First-principles data

We ran PET-OMat-S (machine-learned potential) on an In-on-Ru substitution in tetragonal RuIrCo (I4mm, No. 107) (1-in-9 replacement) and found that its substitution energy is 0.54 eV.
When O substituting for As in NiAs-type AlAs (P63/mmc) (1 in 18) is calculated with r2SCAN+rVV10, the substitution energy is -2.99 eV.
When a Zn-on-Cu substitution (site 1 of 2) in hexagonal TiCu2 (P63/mmc, No. 194) (1-in-24 replacement) is calculated with SevenNet-0 (machine-learned potential), the substitution energy is -0.17 eV.
We ran DFT-HSE06 on a Ta-on-Ti substitution (next to 8 Ir and 4 Ti) in monoclinic Ti5MnIr6 (P2/m, No. 10) (1-in-10 replacement) (remark: not the ground state; doubtful: it includes the strain energy of another functional's geometry) and found that its substitution energy is 0.77 eV.
We ran DFT-PBEsol on a Pt-on-Cu substitution (site 2 of 2) in tetragonal Cu2ZnGeTe4 (I-4, No. 82) (1-in-8 replacement) and found that its substitution energy is 0.36 eV.
When Mo substituting for Ge in α-quartz GeO2 (P3121) (1 in 9) is calculated with LAK (remark: doubtful: it includes the strain energy of another functional's geometry), the substitution energy is 0.37 eV.
When a Mg-on-Nb substitution in β-diniobium carbide (P-31m, No. 162) (1-in-18 replacement) is calculated with DFT-r2SCAN, the substitution energy is 2.14 eV.
We ran DFT-PBEsol on In substituting for Ca (site 1 of 2) in Ca2ZnTeO6 (R3) (1 in 6) and found that its substitution energy is 4.30 eV.
We ran SevenNet-l3i5 (machine-learned potential) on a Ru-on-Al substitution in FeSi-type PtAl (1-in-16 replacement) and found that its substitution energy is 2.67 eV.
When Sn substituting for V in NiV2Se6 (C2/m) (1 in 6) is calculated with MS-B86bl (remark: doubtful: it includes the strain energy of another functional's geometry), the substitution energy is 2.75 eV.
When a P-on-Te substitution (3-fold site) in rhombohedral Sb4Te3 (R-3m, No. 166) (1-in-12 replacement) is calculated with DFT-HSE06 (remark: doubtful: it includes the strain energy of another functional's geometry), the substitution energy is 0.66 eV.
When an Al-on-Zn substitution in monoclinic Ca3Pt7Zn2 (C2/m, No. 12) (1-in-6 replacement) is calculated with DFT-r2SCAN, the substitution energy is -0.96 eV.
We ran PET-MAD-S 1.6 (machine-learned potential) on a Sb-on-Se substitution in orthorhombic TiSnS3Se (Imm2, No. 44) (1-in-6 replacement) and found that its substitution energy is 1.56 eV.
When La substituting for Y in fergusonite YNbO4 (C2/c) (1 in 8) is calculated with DFT-r2SCAN, the substitution energy is 0.50 eV.
When a Zn-on-Ge substitution in trigonal TaGe2 (tantalum digermanide) (P3212, No. 153) (1-in-18 replacement) is calculated with SevenNet-0 (machine-learned potential), the substitution energy is 0.36 eV.
When a Hg-on-Ag substitution (3-fold site) in monoclinic Ca2RuAg3O6 (C2/m, No. 12) (1-in-9 replacement) is calculated with MACE-MPA-0 (machine-learned potential) (remark: not the ground state), the substitution energy is 0.00 eV.
When an In-on-Pd substitution in tetragonal PtPdNi6 (P4/mmm, No. 123) (1-in-4 replacement) is calculated with MACE-MPA-0 (machine-learned potential), the substitution energy is -0.23 eV.
When Ga substituting for Pt (site 2 of 3) in Ca2Pt4ZnSi3 (P-4m2) (1 in 16) is calculated with DFT-r2SCAN (remark: doubtful), the substitution energy is 1.21 eV.
We ran DFT-r2SCAN on an In-on-Ti substitution (site 1 of 6) in Magnéli phase Ti5O9 (1-in-10 replacement) and found that its substitution energy is 3.93 eV.
We ran DFT-PBEsol on an Ag-on-Fe substitution (site 2 of 5) in rhombohedral Fe5Co2Ni (R3m, No. 160) (1-in-20 replacement) and found that its substitution energy is 0.98 eV.
We ran DFT-PBEsol on a Si-on-Sn substitution in cubic CaSnF6 (Fm-3m, No. 225) (1-in-4 replacement) and found that its substitution energy is -3.27 eV.
We ran r2SCAN+D3(BJ)-ATM on a S-on-O substitution (next to 6 Cd) in monoclinic Cd4HgO5 (C2/m, No. 12) (1-in-15 replacement) and found that its substitution energy is 1.63 eV.
When a Ga-on-Zn substitution (next to 10 Zn) in triclinic MgNiZn11 (P-1, No. 2) (1-in-22 replacement) is calculated with DFT (LDA) (remark: doubtful: it includes the strain energy of another functional's geometry), the substitution energy is 0.27 eV.
We ran DFT-HSE06 on Sr substituting for La (next to 3 Rh) in La8Rh3Co (R-3m) (1 in 16) and found that its substitution energy is 0.58 eV.